{"compound": "orthorhombic ordered Cd0.75Zn0.25Te0.5Se0.5", "space_group": "Cmm2", "method": "MS2", "remark": "doubtful: it includes the strain energy of another functional's geometry", "energy of mixing from Cd3ZnSe4 and Cd3ZnTe4 in the P-43m structure [meV/atom]": 15.00}